Task: estimate the r²SCAN+rVV10 result for an S atom (in C2H5S; bonded to C, and to Al of the surface; accepting an H bond from O) of reacted EtSH (split into C2H5S (on Al) and H (on O)) on bare α-Al2O3(1-102) (coverage 0.82 per nm²) (remark: other products may be lower).
Answer: interatomic distance between bonded S and C atoms 1.83 Å, bond length between adsorbate S and surface Al 2.31 Å, accepted H-bond length (H···acceptor, O donor) 2.04 Å and vertical distance above the highest heavy atom of the adsorbate-free surface 2.0 Å